decomposition of adsorbed HCOOH to adsorbed HCO and adsorbed OH on Mo(110) with 5.3 preadsorbed I atoms per nm², 1.12 nm² surface supercell
functional: harmonic transition-state theory on optB88-vdW//rev-vdW-DF2
remark: the same calculation in rev-vdW-DF2 missed its lab check on clean surfaces' barriers; the layer rearranges into a higher form than its reference, and a lower one may exist; any barrier to entering the layer is left out
log10 of the reactive sticking probability at 300 °C, assuming no blocking by the layer: -0.2

decomposition of surface-bound (CH₃)₃CNH₂ to surface-bound CH₃C(CH₂)(CH₃)NH₂ and H on Ru(0001) with 5.9 coadsorbed CH₃ per nm², 1.02 nm² surface supercell
functional: harmonic transition-state theory on r²SCAN+rVV10//rev-vdW-DF2
remark: the same calculation in rev-vdW-DF2 missed its lab check on clean surfaces' barriers; any barrier to entering the layer is left out; may be too fast, as any rise to the separated fragments isn't counted
log10 of the reactive sticking probability at 300 °C, assuming no blocking by the layer: -3.8